Simulation summary

HSE06 hybrid DFT run on ordered YSc0.5Ga0.5N2 (#166) finished: computed band-gap energy = 1.57 eV